DFT results

At the DFT (r2SCAN) level, HgTiNa [#129] shows a density of 6.30 g/cc, an energy relative to competing phases of 295 meV/atom, a crystal binding energy relative to isolated atoms of 1.97 eV atom⁻¹ and a D(EF) of 0.77 per eV per atom.
At the r2SCAN+U level, Mg2VO3 [Cm] shows a density of 4.27 g/cc and an energy relative to competing phases of 5 meV/atom.
According to DFT (r2SCAN), VCa5P4 [#11] has a density of 2.71 g/cc, a crystal binding energy relative to isolated atoms of 4.06 eV atom⁻¹ and a D(EF) of 0.108 per eV per atom.
According to rev-vdW-DF2, SnTiSe3 [#62] has a density of 5.50 g/cc and a D(EF) of 0.043 per eV per atom.
According to DFT (r2SCAN), MnNiN2 [#166] has a density of 5.92 g/cc, a crystal binding energy relative to isolated atoms of 4.37 eV atom⁻¹ and a D(EF) of 0.56 per eV per atom.
According to DFT (r2SCAN), Mo5V2N8 [#157] has a density of 7.76 g/cc, an energy relative to competing phases of 9 meV/atom, a crystal binding energy relative to isolated atoms of 5.84 eV atom⁻¹ and a D(EF) of 0.12 per eV per atom.
At the DFT (r2SCAN) level, Ir3La5Ba [#12] shows a density of 7.36 g/cc, an energy relative to competing phases of 12 meV/atom, a crystal binding energy relative to isolated atoms of 5.42 eV atom⁻¹ and a D(EF) of 0.57 per eV per atom.
At the DFT (r2SCAN) level, Ag2Ti3Ge3 [#11] shows a density of 7.29 g/cc, an energy relative to competing phases of 82 meV/atom, a crystal binding energy relative to isolated atoms of 4.34 eV atom⁻¹ and a D(EF) of 0.31 per eV per atom.
At the DFT (r2SCAN) level, Mn3Ir4 [R3] shows a density of 15.83 g/cc, an energy relative to competing phases of 98 meV/atom, a crystal binding energy relative to isolated atoms of 5.77 eV atom⁻¹ and a D(EF) of 0.79 per eV per atom.
According to DFT (r2SCAN), Zr2GeO6 [#137] has a density of 5.28 g/cc, an energy relative to competing phases of 133 meV/atom and a crystal binding energy relative to isolated atoms of 6.57 eV atom⁻¹.
At the DFT (r2SCAN) level, WLa2O5 [#8] shows a density of 7.12 g/cc, an energy relative to competing phases of 133 meV/atom and a crystal binding energy relative to isolated atoms of 6.85 eV atom⁻¹.
At the DFT (r2SCAN) level, NiAuB [P-3m1] shows a density of 12.76 g/cc, an energy relative to competing phases of 123 meV/atom, a crystal binding energy relative to isolated atoms of 4.80 eV atom⁻¹ and a D(EF) of 0.35 per eV per atom.